{"formula": "Ge(001) surface with a 2×1 surface unit cell and H termination", "case": "reaction GeCl2(g) + H* → GeHCl2* (insertion in a surface bond) at a surface Ge atom, 2.56 nm² surface cell", "xc": "rev-vdW-DF2//r2SCAN+rVV10", "remark": "not checked against measurements", "activation energy with respect to the adsorbed reactant [eV]": 1.17, "apparent barrier referenced to separated reactants [eV]": 0.54, "ΔE‡_rev [eV]": 1.37, "maximum uphill energy along the reaction pathway, from any state to any later one [eV]": 1.17}
{"formula": "α-cristobalite SiO₂(101) surface with a single-silanol density of 4.9 nm⁻²", "case": "reaction O-H* + VCl4 → O-VCl3* + HCl (first ligand exchange), 1.63 nm² surface cell", "xc": "RPBE//r2SCAN+rVV10", "remark": "r2SCAN+rVV10 missed its lab check on barriers", "activation energy with respect to the adsorbed reactant [eV]": 0.70, "apparent barrier referenced to separated reactants [eV]": 0.94, "reverse activation energy from the adsorbed products [eV]": 0.37, "Ea,overall incl. desorption (largest energy increase from any state to a later one) [eV]": 0.94}
{"formula": "hydroxylated monoclinic ZrO2(001), with 7.5 bridging OH per nm²", "case": "reaction O-H* + AlCl3 → O-AlCl2* + HCl (first ligand exchange), 1.07 nm² cell", "xc": "rev-vdW-DF2//r2SCAN+rVV10", "remark": "r2SCAN+rVV10 missed its lab check on barriers; a higher saddle may lie on the way; a lower path may exist", "activation energy with respect to the adsorbed reactant [eV]": 0.84, "apparent barrier referenced to separated reactants [eV]": -1.57, "reverse reaction barrier measured from an intermediate [eV]": 0.92, "Ea,overall incl. desorption (largest energy increase from any state to a later one) [eV]": 0.84}
{"formula": "otherwise pristine GaAs(001)-(2×4)β2", "case": "reaction C2H5* + H* → C2H6(g) (recombinative desorption) at a threefold atom at the trench's edge and the dimer atom that it bears (Ga-C2H5 and As-H), 2.55 nm² surface cell", "xc": "RPBE//r2SCAN+rVV10", "remark": "r2SCAN+rVV10 missed its lab check on barriers; a higher saddle may lie on the way; the surface rearranged as it relaxed", "forward activation energy [eV]": 1.61, "reverse activation energy from the adsorbed products [eV]": 2.05}
{"formula": "Cl-terminated Si₀.₅Ge₀.₅(100)-(2×1) surface with one Cl per dimer atom", "case": "etch step Cl(g) → Cl (on the site's own Ge), with none of the surface's bonds parted, though Ge-Ge is stretched to 3.0 Å (the first reaction of Cl• near the Ge-Si dimer bond of (*Ge)2(*SiCl)GeCl), initial-state d(Ge–Cl) = 2.16 Å, d(Ge–Ge) = 2.44, 2.45 Å, d(Ge–Si) = 2.47 Å, 1.22 nm² surface cell", "xc": "r2SCAN+rVV10", "remark": "this method missed its lab check on barriers; another bond may react more easily; its electronic state is in doubt; one random arrangement of the alloy; semilocal DFT tends to lower or remove radicals' barriers; the etchant has already bound at the start; the saddle may be that of another motion", "activation energy referenced to the starting configuration of the path [eV]": 0.30}
{"formula": "hydroxylated α-Al₂O₃ (0001) with a bridging OH density of 15.3 nm⁻²", "case": "reaction O-H* + Mg(EtCp)2 → O-Mg(EtCp)* + EtCpH (first ligand exchange), 1.37 nm² supercell", "xc": "r2SCAN+rVV10", "remark": "this method missed its lab check on barriers", "ΔE‡ relative to the adsorbed reactants [eV]": 0.94, "E(TS) − E(separated reactants) [eV]": -0.62, "reverse activation energy relative to the adsorbed products [eV]": 1.35, "overall ΔE‡ including the desorption step (greatest rise from any state to any that follows it) [eV]": 0.94}
{"formula": "amorphous hydrogenated silicon with 10 at.% hydrogen content (simulated as H₁₂Si₁₀₈)", "case": "reaction Si-H + HBr → Si-Br + H2 of one molecule with one Si-H bond, attack on Si at one representative 1.5 Å bond, its nearest-neighbour distances being 1.50 Å to H and 2.33, 2.35 and 2.48 Å to Si, with the outgoing H attached to 1 Si", "xc": "r2SCAN+rVV10", "remark": "barely checked against measurements; a learned potential made the glass; probably about 0.2 eV too low, to judge by coupled cluster on molecules", "activation energy Ea from the lowest-energy pre-reaction state at the bond [eV]": 0.06}
{"formula": "2×1-reconstructed Ge(001), otherwise H-terminated", "case": "reaction Si2H6(g) → SiH3* + SiH3* (dissociative adsorption; SiH3 goes to the Ge atom and SiH3 to the Sn atom) at neighbouring atoms of two dimers in one row (bare Ge and bare Sn), 2.56 nm² surface cell", "xc": "rev-vdW-DF2//r2SCAN+rVV10", "remark": "r2SCAN+rVV10 missed its lab check on barriers; a lower path may exist", "activation energy with respect to the adsorbed reactant [eV]": 0.64, "apparent barrier referenced to separated reactants [eV]": 0.24, "ΔE‡_rev [eV]": 1.83, "maximum uphill energy along the reaction pathway, from any state to any later one [eV]": 0.64}
{"formula": "Si(110) surface with all other surface sites capped by H", "case": "reaction SiH4(g) → SiH3* + H* (dissociative adsorption) at two top atoms that face each other across a trough (bare Si and bare Si), 1.25 nm² surface cell", "xc": "RPBE//r2SCAN+rVV10", "remark": "r2SCAN+rVV10 missed its lab check on barriers; a barrierless path may exist", "activation energy with respect to the adsorbed reactant [eV]": 0.27, "apparent barrier referenced to separated reactants [eV]": 0.36, "ΔE‡_rev [eV]": 2.21, "maximum uphill energy along the reaction pathway, from any state to any later one [eV]": 0.36}
{"formula": "otherwise H-terminated diamond (111) surface", "case": "reaction NH3(g) → NH2* + H* (dissociative adsorption) at two neighbouring top atoms (bare C and bare C), 0.88 nm² surface cell", "xc": "rev-vdW-DF2//r2SCAN+rVV10", "remark": "r2SCAN+rVV10 missed its lab check on barriers; a spin crossing wasn't calculated; its electronic state is in doubt", "activation energy with respect to the adsorbed reactant [eV]": 0.43, "ΔE‡_rev [eV]": 3.54}
{"formula": "4H-SiC(0001), with one OH on each top Si atom", "case": "reaction O-H* + ZnEt2 → O-ZnEt* + C2H6 (first ligand exchange), 0.98 nm² cell", "xc": "rev-vdW-DF2//r2SCAN+rVV10", "remark": "r2SCAN+rVV10 missed its lab check on barriers; on the hexagonally stacked one of this polytype's two terraces", "ΔE‡ relative to the adsorbed reactants [eV]": 0.61, "E(TS) − E(separated reactants) [eV]": 0.19, "reverse activation energy relative to the adsorbed products [eV]": 1.98, "overall ΔE‡ including the desorption step (greatest rise from any state to any that follows it) [eV]": 0.61}
{"formula": "(100) ScF₃ at the fivefold site", "case": "ligand transfer F* + AlCl(CH3)2 → CH3* + AlFCl(CH3), which hands CH3 to a top Sc atom (originally bonded to 5 F; already with 2 CH3 in place of as many F), 1.62 nm² surface cell", "xc": "rev-vdW-DF2//r2SCAN+rVV10", "remark": "r2SCAN+rVV10 missed its lab check on barriers; a lower path may exist", "reaction barrier with respect to the adsorbed reactant [eV]": 2.46, "energy of the TS referenced to the separated reactants [eV]": 0.42}
{"formula": "LiF(100)", "case": "ligand transfer F* + SiCl4 → Cl* + SiFCl3, which hands Cl to a top Li atom (originally bonded to 5 F), 1.18 nm² cell", "xc": "r2SCAN+rVV10", "remark": "this method missed its lab check on barriers; a higher saddle may lie on the way; a lower path may exist; the saddle covers only a later part of the step", "reaction barrier with respect to the adsorbed reactant [eV]": 0.98, "energy of the TS referenced to the separated reactants [eV]": 0.57, "Ea,overall (largest rise from any state to a later one, incl. desorption) [eV]": 0.98}
{"formula": "clean (110) facet of rutile-structured TiO₂", "case": "etch step *TiF + HF(g) → *TiF-F + H (on 1 O) (HF splitting its H-F bond; once the site has reacted with 1 HF), 1.15 nm² surface cell", "xc": "r2SCAN+rVV10", "remark": "not checked against measurements; a higher saddle may lie on the way; sensitive to the slab's thickness", "reaction barrier with respect to the adsorbed reactant [eV]": 0.91, "energy of the TS referenced to the separated reactants [eV]": -0.04, "activation barrier in the reverse direction [eV]": 0.37}
{"formula": "amorphous-phase HfO₂, θ(F) = 6.7 nm⁻²", "case": "ligand transfer F* + Sn(acac)2 → acac* + SnF(acac), which hands acac to a top Hf atom (originally bonded to 5 F and 1 O), 1.19 nm² surface cell", "xc": "RPBE//r2SCAN+rVV10", "remark": "r2SCAN+rVV10 missed its lab check on barriers; a higher saddle may lie on the way; a lower path may exist; one patch of a glass that a learned potential made; the saddle may be that of another motion; the surface is metastable, as it has a lower form", "reaction barrier with respect to the adsorbed reactant [eV]": 1.22, "energy of the TS referenced to the separated reactants [eV]": 0.91, "Ea,rev (from an intermediate) [eV]": 0.37}
{"formula": "adsorbate-free InP(110)", "case": "reaction Ga(CH3)3(g) → Ga(CH3)2* + CH3* (dissociative adsorption; Ga(CH3)2 goes to the P atom and CH3 to the In atom) at two top atoms that face each other across a trough (bare In and bare P), 1.47 nm² supercell", "xc": "RPBE//r2SCAN+rVV10", "remark": "r2SCAN+rVV10 missed its lab check on barriers", "ΔE‡ relative to the adsorbed reactants [eV]": 0.05, "E(TS) − E(separated reactants) [eV]": 0.09, "barrier ΔE‡ to the back reaction [eV]": 0.04, "maximum cumulative rise in energy from any state to a later one on the reaction profile, net of any dips [eV]": 0.09}
{"formula": "β-phase Si₃N₄ (0001) surface functionalized with OH at 6.0 groups/nm² and NH at 6.0 groups/nm²", "case": "etch step (*N)SiF3 + HCl(g) → *NH + SiClF3(g) (HCl breaking the last Si-N back bond; once the site has reacted with 2 HF), 1.50 nm² surface cell", "xc": "HSE06-D3(BJ)//r2SCAN+rVV10 with a ωB97M-V cluster correction", "remark": "r2SCAN+rVV10 missed its lab check on barriers; a higher saddle may lie on the way; a proton is already shared or passed in the adsorbed state; other bonds change too; the reference surface relaxed to a lower form; the surface is metastable, as it has a lower form", "reaction barrier measured from the adsorbed initial state [eV]": 1.59}
{"formula": "otherwise unpassivated InAs(110) surface", "case": "reaction AsH2C(CH3)3(g) + Cl* → AsHC(CH3)3* + HCl(g) (exchange with a surface group; the molecule's H atom bonds to the surface group's Cl atom, and the rest of the molecule stays on the surface) at a surface In atom, with an H-terminated As neighbour, 1.57 nm² supercell", "xc": "r2SCAN+rVV10", "remark": "not checked against measurements; a lower path may exist; no saddle was found; the barrier may be largely the molecule's release from another site", "activation energy with respect to the adsorbed reactant [eV]": 1.81}
{"formula": "hydroxylated rutile SnO2(110), with 4.7 terminal OH and 4.7 bridging OH per nm²", "case": "reaction O-GaCl2* + H2O → O-GaCl(OH)* + HCl (co-reactant's ligand exchange; following O-H* + GaCl3 → O-GaCl2* + HCl; the grafted Ga is bonded to one O and one OH of the surface), 1.29 nm² cell", "xc": "HSE06-D3(BJ)//r2SCAN+rVV10", "remark": "r2SCAN+rVV10 missed its lab check on barriers; sensitive to the slab's thickness", "activation energy with respect to the adsorbed reactant [eV]": 1.05, "apparent barrier referenced to separated reactants [eV]": 0.27, "reverse activation energy from the adsorbed products [eV]": 0.07, "Ea,overall incl. desorption (largest energy increase from any state to a later one) [eV]": 1.23}
{"formula": "fluorinated β-Ga2O3(010), with 11.6 F per nm²", "case": "ligand transfer F* + B(CH3)3 → CH3* + BF(CH3)2, which hands CH3 to a top Ga atom (originally bonded to 3 F and 2 O), 1.37 nm² cell", "xc": "HSE06-D3(BJ)//r2SCAN+rVV10", "remark": "r2SCAN+rVV10 missed its lab check on barriers; the surface is metastable, as it has a lower form", "reaction barrier with respect to the adsorbed reactant [eV]": 0.30, "energy of the TS referenced to the separated reactants [eV]": -0.19, "reverse activation energy from the adsorbed products [eV]": 1.47, "Ea,overall (largest rise from any state to a later one, incl. desorption) [eV]": 0.99}
{"formula": "hydroxylated wurtzite ZnO(0001) with 5.6 bridging OH/nm²", "case": "reaction O-ZnEt* + O → O-ZnO* + Et (ligand's substitution by a radical; following O-H* + ZnEt2 → O-ZnEt* + C2H6; the grafted Zn is bonded to one O and one OH of the surface), 1.08 nm² surface cell", "xc": "rev-vdW-DF2//r2SCAN+rVV10", "remark": "not checked against measurements; charge probably enters the slab's conduction band, so it's sensitive to the k-mesh and method; its electronic state is in doubt; no saddle was found; other bonds change too; the polar slab has an unscreened field; the surface has already gained unpaired spins", "activation energy with respect to the adsorbed reactant [eV]": 0.71, "Ea,overall incl. desorption (largest energy increase from any state to a later one) [eV]": 0.71}
{"formula": "bare (110) facet of GaP", "case": "etch step CHF3(g) → CHF2 (on 1 P) + F (on 1 Ga) (CHF3 breaking its C-F bond), 1.25 nm² surface cell", "xc": "rev-vdW-DF2//r2SCAN+rVV10", "remark": "not checked against measurements", "reaction barrier with respect to the adsorbed reactant [eV]": 1.21, "energy of the TS referenced to the separated reactants [eV]": 0.98, "activation barrier in the reverse direction [eV]": 1.88, "effective activation energy Ea,eff (largest uphill climb from any state to a later one) [eV]": 1.21}